First-principles data

compound & space group & functional & calculated bandgap energy [eV] \\
\hline
ZrWO5 & I4mm & HSE06@PBE & 3.17 \\